{"formula": "SiC", "sg": "P63mc", "case": "interstitial Li at the triple Shockley stacking fault (5,3) on (0001), 4H polytype, Zhdanov numbers counted towards the Si face, charge +1", "xc": "r²SCAN (VASP)", "net Bader charge of Li on the most stable site near the fault center [e]": 0.8, "nearest-neighbour Li-C distance at the most stable site near the middle of the fault [angstrom]": 1.887}
{"formula": "Ta4N3", "sg": "#139", "case": "Li interstitial migration, vacancy-ordered rock-salt structure", "xc": "r2SCAN meta-GGA", "Bader charge of Li in the lowest-energy configuration [e]": 0.71, "Li magnetic moment in the lowest-energy configuration [Bohr magnetons]": 0, "ground-state relaxation volume [Å^3]": 6.9, "closest Li-Ta contact in the lowest-energy structure [angstrom]": 2.22}